Calculations on a (001)-oriented surface of monoclinic Nb$_9$Rb$_4$O$_{16}$ [Cm] with r2SCAN yield a surface energy of 0.22 J/m2. Calculations on triclinic TiCu$_{16}$Gd$_7$O$_{32}$ [P1] with r2SCAN+U yield a formation energy of -1.86 eV/atom. With r2SCAN+rVV10, we obtain for trigonal In$_2$SbSe$_2$ [P-3m1] a shear modulus of 15 GPa and a Young's modulus of 37 GPa. Calculations on rhombohedral Ti$_3$ScC$_3$N [R3m] with r2SCAN yield a net magnetic moment of 0.00 μB/atom. Calculations on Y3TiO6 [R-3] with r2SCAN+U (remark: the magnetic order is undecided) yield a largest atomic moment of 0.72 μB, a magnetisation of 0.08 T and a lead of parallel spins over the best other order of 0.0 meV per magnetic atom. With r2SCAN, we obtain for tetragonal AlCd$_2$AgS$_4$ [I-42m] (remark: no self-trapped carrier was found) a hole self-trapping energy of 0.00 eV. With r2SCAN, we obtain for orthorhombic Bi$_2$Sr$_4$Se [Pbam] a bulk modulus of 31 GPa. With r2SCAN, we obtain for a (211)-oriented surface of cubic SnTe$_2$ [Pa-3] a surface energy of 0.15 J/m2. Calculations on monoclinic In$_4$Sc$_6$Ag$_5$Li$_5$O$_{20}$ [C2/m] with r2SCAN yield a bulk modulus of 116 GPa. With r2SCAN+rVV10, we obtain for orthorhombic Hg$_3$Cs$_2$Te$_4$ [Ibam] a formation energy of -0.63 eV/atom. Calculations on Lu3YO6 [R3] with an estimate of Ce³⁺'s light (r2SCAN+U ΔSCF and a learned potential's force constants, scaled to measurement) yield an estimated energy of Ce³⁺'s 5d-4f emission of 2.46 eV. Calculations on a (0001)-oriented surface of hexagonal perovskite Ta$_4$Ba$_5$O$_{15}$ with r2SCAN yield an ionization energy of 4.97 eV. With HSE06, we obtain for orthorhombic GdKSiO$_4$ [Pnma] a computed band gap of 5.71 eV. With the study of adsorption in HSE06+D4 (starting from r2SCAN+rVV10's structures), we obtain for the (4-3-11) surface of KBe6IBr12 [R-3] an adsorption energy of CO by HSE06+D4 of -0.83 eV. With r2SCAN, we obtain for TlCuO2 [R-3m] a bulk modulus of 107 GPa. Calculations on hexagonal ordered Ga$_{0.5}$Al$_{0.5}$As [P6$_3$mc] with derived from a search for surface states (r2SCAN) (remark: may differ on a face or cut of like energy) yield a share of the crystal's semilocal gap that the face keeps of 100 %.